| crystal | symmetry | case | method | magnetization M [μB per atom] |
|---|---|---|---|---|
| Cs2LiCrH6 | P-3m1 | on the lattice of Rb2LiCrH6 | CAM-B3LYP | 0.30 |
| Au₇Ru | #139 | - | HSE06 | 0.00 |
| CrPt4 | P-1 | -2.4% biaxial strain in the (100) plane | LDA | 0.00 |
| Cr2AuSe4 | Fd-3m | spins parallel | HSE06 | 0.79 |